r²SCAN predicts that GaInCu₂S₄ (I4̄) ([001]–[110] shear strain: +1.8%) has a lowest zone-center optical phonon frequency (negative if imaginary) of 75.91 1/cm.

HSE06 predicts that CSi₉ (R3m) has an enthalpy of formation of 0.2 eV/atom.

r²SCAN predicts that SrBa₂SiO₅ (I4/mcm) has an enthalpy of formation of -3.1 eV/atom.

rVV10 predicts that PCl₃ (P6₃) (P = 1.5 GPa) has an atomic volume of 25 Å³/atom.